| crystal | system | theory | remark | energy relative to 0.5 rock-salt MgO + 0.5 rock-salt CaO [meV per formula unit] |
|---|---|---|---|---|
| (001)-stacked superlattice of MgO and CaO, both in the sodium chloride structure | period of 2 + 2 cation planes, relaxed to zero stress | r²SCAN+rVV10 | not checked against measurements | 237.4 |